Computed values

mono-F-terminated Si(111), one F per top-layer Si, etch step (*Si)3SiF + FNO(g) → (*Si)2SiF2 + *Si(NO) (FNO breaking the Si-Si back bond), surface unit cell of 1.15 nm² | RPBE//r2SCAN+rVV10 (remark: not checked against measurements) | adsorption energy before reaction (negative if bound): 0.32 eV
amorphous SiO2 with a surface OH concentration of 4.1 × 10¹⁴ cm⁻², etch step (*O)3Si(OH) + H3PO4(g) → (*O)2Si(OH)(OPO(OH)2) + *OH (H3PO4 breaking the Si-O back bond), reaction site: Si, initial bonds to O: 1.59, 1.62, 1.64 and 1.65 Å, bond broken: 1.65 Å, cell area: 1.45 nm² | r2SCAN+rVV10 (remark: not checked against measurements; one patch of a glass that a learned potential made; one site of one small amorphous model; the surface is metastable, as it has a lower form) | adsorption energy before reaction (negative if bound): -1.47 eV | reaction energy (from the separated reactants to the product): -1.39 eV | reaction energy (from the separated reactants to the product, at the best site found): -1.69 eV